First-principles data

compound	space group	system	functional	DOS within ~0.2 eV of E<sub>F</sub> [states/eV per atom]
NbTi<sub>2</sub>SiC<sub>4</sub>	#156	(11-20) slab, 6.5 Å film	r²SCAN+SOC	0.388
Rh-Pd compound Rh<sub>4</sub>Pd	#71	(001) slab, 13.5 Å film	r²SCAN	1.641